With DFT-r2SCAN, we obtain for an atomically thin sheet of Al4TeSe2S (remark: doubtful) an ionization energy of 5.77 eV.

Calculations on an atomically thin sheet of MoSeTe (in-plane strain: -0.75%, biaxial) with AM05 (remark: doubtful) yield an ionization energy of 4.79 eV.

Calculations on an atomically thin sheet of HfSSe (in-plane strain: +0.8%, biaxial) with DFT-PBEsol yield an ionization energy of 5.86 eV.

Calculations on an atomically thin sheet of HfO2 (in-plane strain: -1.2%, biaxial) with WC yield an ionization energy of 8.26 eV.

With r2SCAN+rVV10, we obtain for an atomically thin sheet of ZrNBr an ionization energy of 6.63 eV.

With HSE06@PBE, we obtain for a sheet of Sb2SeTe2 (-0.5% uniaxial strain along a shortest lattice vector) (remark: doubtful) an ionization energy of 5.47 eV.

With DFT-PBE, we obtain for an atomically thin sheet of InTe an ionization energy of 5.42 eV.

Calculations on an atomically thin sheet of SnPtTe4 (in-plane strain: +3.6%, biaxial) with HSE03 yield an ionization energy of 5.27 eV.

With DFT-PBE, we obtain for an atomically thin sheet of ZnSnO2 (remark: doubtful) an ionization energy of 4.20 eV.

With HSE06@PBE, we obtain for a sheet of WSSe (remark: doubtful) an ionization energy of 5.24 eV.

Calculations on an atomically thin sheet of CuBr with DFT-r2SCAN yield an ionization energy of 5.43 eV.

With DFT-PBEsol, we obtain for an atomically thin sheet of GaP an ionization energy of 5.39 eV.